We ran HSE06 on r2SCAN geometries on an H atom (of a hydroxyl; nearest O at 0.975 and 2.09 Å; its O has Zn at 2.04 Å (which has 6 O), Zn at 2.06 Å (4 O), In at 2.24 Å (6 O)) at interstitial H (charge +1; as a hydroxyl; nearest metals Zn at 2.4 Å, Zn at 2.5 Å, Ga at 2.6 Å, In at 2.8 Å and Zn at 2.8 Å) in melt-quenched amorphous InGaZnO$_{4}$ (quench rate 270 K/ps) (remark: such values missed their lab check, which had only other elements; a learned potential made the glass; includes a lasting rearrangement of the glass) and found that its nuclear quadrupole coupling constant C_Q of ²H is 0.268 MHz and its electric-field-gradient (EFG) asymmetry η is 0.03.